Simulation summary

Crystal & System & Functional & Remark & Result \\
\hline
Al(C2H5)3 adsorbed on Al-terminated Al3Ta(110) precovered with 7.2 CH3 per nm² & 1.4 nm² cell & rev-vdW-DF2 & it may split as it lands; the layer has a lower arrangement that the search missed & net Bader charge on the adsorbate -0.02 e; work function change on adsorption 0.09 eV; highest harmonic wavenumber of the adsorbate 2985 cm-1 \\
CO adsorbed on graphite(0001) & coverage 0.77 per nm², intact & r2SCAN+rVV10 & - & net Bader charge on the adsorbate -0.01 e; work function change on adsorption 0.02 eV \\
adsorbed F2 on a hydroxylated wurtzite ZnO(10-10) slab with 3.0 terminal OH, 3.0 bridging OH and 3.0 H2O per square nanometre & coverage 0.75 × 10¹⁴ cm⁻², molecular state & r2SCAN+rVV10 & at best metastable, as a reacted form is lower in r2SCAN+rVV10 & net Bader charge on the adsorbate -0.19 e; vacuum level shift on adsorption 0.38 eV \\
Hf(NH3)Br2 adsorbed on Hf/N-terminated HfN(100) & - & rev-vdW-DF2 & - & net Bader charge on the adsorbate -0.30 e; work function change on adsorption (one adsorbate per 1.03 nm²) -0.44 eV; highest harmonic wavenumber of the adsorbate 3451 cm-1 \\